First-principles data

## heavily yttrium-doped GaAs (F-43m, 1.4×10²¹ dopant atoms/cm³ on 6.25% of the gallium sites), neutral dopants in a periodic supercell, undoped r2SCAN lattice parameters
r²SCAN results
remark: not checked against measurements
computed bandgap variation arising from impurity-induced lattice strain alone: -0.240 eV